First-principles data

Within DFT (PBEsol), trigonal Cu2FI (#156) is found to have a D_calc of 6.129 g cm⁻³, an average nearest-neighbor distance ⟨dNN⟩ of 2.218 Å, a lattice parameter a of 4.009 Å and a mean distance between the fluorine site and the 4 closest atoms of 2.268 Å.
tetragonal potassium lanthanum tin oxide KLaSn2O6 (#123) was studied in r2SCAN meta-GGA, where its lowest optical phonon frequency at Γ (imaginary shown as negative) equals 59.31 cm-1.
Within PBE+U, tetragonal GdPb2Sn3 intermetallic (#113) is found to have a net spin moment of 1.26 μ_B/atom.
orthorhombic niobium tungsten oxide Nb3WO8 (#65) (+1.5% biaxial strain in the (100) plane, other dimensions held) was studied in r2SCAN meta-GGA, where its average nearest-neighbor distance ⟨dNN⟩ equals 2.015 Å, its minimum first-shell distance around O equals 1.926 Å and its maximum first-shell bond length around oxygen equals 2.125 Å.
Within DFT (PBEsol), GaInPSb (R3m) is found to have a lowest optical phonon frequency at Γ (imaginary shown as negative) of 47.44 cm-1.
tetragonal ordered Cu3Ta0.5Nb0.5S4 (#111) was studied in DFT (PBEsol), where its mean atomic volume equals 20.1 A^3/atom.
Within HSE06 hybrid DFT, a nanosheet of hafnium sulfide HfS2 is found to have an ionisation energy of 7.00 eV.
tetragonal HfGeSi2O8 (#119) (on the lattice of HfSnSi2O8) was studied in DFT-LDA, where its hole effective mass mh* harmonically averaged over directions equals 2.334 m_0.
Within PET-OMat-S (machine-learned potential), orthorhombic hafnium titanium nitride Hf2TiN3 (#71) (-1.6% biaxial strain in the (001) plane) is found to have a mean atomic volume of 10.9 A^3/atom.
Within CHGNet 0.3.0+D3(BJ) (machine-learned potential), Li2TaSbO6 (R3) is found to have a VRH shear modulus G of 15.86 GPa, an aggregate Young's modulus Y (VRH) of 44.07 GPa, a C11 of 163.8 GPa, a C12 of 81.11 GPa, a C13 of 20.62 GPa and a C33 of 85.04 GPa.
Within DFT (PBE), monoclinic scandium indium aluminum nitride Sc2In3AlN6 (#8) (-3.6% biaxial strain in the (001) plane, other dimensions held) is found to have an effective mass of electrons of 0.23 m_0.
rhombohedral Zr2Ti2CN3 (#166) (+1.5% biaxial strain in the (0001) plane) was studied in r2SCAN meta-GGA, where its mean atomic volume equals 11.2 A^3/atom.